DFT results

formula & system & method & remark & log10[uptake rate on W(110) / uptake rate on Si3N4] at 250 °C & log10[uptake rate on W(110) / uptake rate on Si3N4] at 400 °C \\
\hline
clean W(110) vs. a-Si3N4 bearing 4.3 NH2/nm² and 4.3 NH/nm² & initial uptake of MoCl5 after the inhibitor acetylacetone (enol) (100 Pa; a layer with a one-molecule gap in each cell wherever it stays), precursor gas at 10 Pa & transition-state theory on rev-vdW-DF2//r2SCAN+rVV10 (no better than guessing on published processes) & this method missed its lab check on sticking probabilities; first steps on ideal surfaces, not a film's selectivity; one patch of a glass that a learned potential made; the slab has a lower form; this approach missed its lab check on selectivity; uptake on Si3N4 may be too high; uptake on W(110) may be too high & 0.0 & 0.5 \\